Computed values

Crystal  Symmetry  Case  Method  Result
δ-molybdenum mononitride (10-11)  P63mc  -  DFT (r2SCAN)  surface formation energy 2.33 J/m^2
calcium pyrovanadate  P-1  -  DFT (r2SCAN)  formation enthalpy -3.00 eV atom⁻¹
UNiZn  P-62m  -  r2SCAN, for the best-conducting or the mean polarisation  ħω_p of the lowest plasmon (most conductive polarisation or polarisation average) 14.46 eV
AgZnGaSe3  C2221  -  DFT (r2SCAN)  modulus of rigidity (G) 22 GPa; Young's modulus (Y) 59 GPa
YOs2Si2 (001)  I4/mmm  -  DFT (r2SCAN)  workfunction 2.45 eV
Cr2TiO5  Cmcm  -  r2SCAN+U  modulus of rigidity (G) 94 GPa; Young's modulus (Y) 242 GPa
BaAg2SnS4  I222  -  r2SCAN+rVV10  lattice contribution to the thermal conductivity at 300 K, maximized over direction (Boltzmann equation, r2SCAN functional) 0.98 W/m-K
Y6MnTe2  P-62m  -  DFT (r2SCAN)  calculated electronic band gap 0.00 eV
Lu2MoO6  C2/c  -  DFT (r2SCAN)  κ_lat along the a axis at 300 K from the phonon Boltzmann equation in r2SCAN 2.42 W/m-K; lattice thermal conductivity along the b axis at 300 K (BTE, r2SCAN) 2.21 W/m-K; κL,c(300 K) from DFT (r2SCAN) + phonon BTE 3.03 W/m-K; MFP below which phonons contribute 50% of κ_lat at 300 K (r²SCAN, BTE) 18.5 nm; average LTC at 300 K excluding isotope scattering, from r2SCAN Boltzmann transport calculations 2.60 W/m-K; four-phonon scattering rate of heat-carrying phonons normalized to their total rate at 300 K (Boltzmann equation, r2SCAN functional) 6.0 %
chalcopyrite MgSnAs2  -  -  r2SCAN+rVV10  K0 55 GPa
Ti2TcIn  P4/mmm  -  DFT (r2SCAN)  K0 147 GPa
Y3Si5  P-62c  -  DFT (r2SCAN)  modulus of rigidity (G) 65 GPa; Young's modulus (Y) 156 GPa
Ta3SiN2 (10-10)  P63/mmc  -  DFT (r2SCAN)  surface formation energy 1.40 J/m^2
Mn2VO5  C2/c  gap: G0W0, wavelength: 248, period: 100, width: 30, height: 150  r2SCAN+U with the gap of VASP's G₀W₀@r2SCAN, with independent particles  film refractive index at 248 nm 2.24; thin-film extinction coefficient (k) at λ = 248 nm 1.25
Mo5Cr11  Pm  without spin polarization  r2SCAN+rVV10  atomic volume 12.7 Å³/atom
Al2Ge2O7  C2/c  -  an optimally tuned hybrid (PBE-based)  short-range HFX fraction αSR (tuned) 33.8 %; position variance ⟨r²⟩ − ⟨r⟩² of the tuning Wannier function 0.86 Å²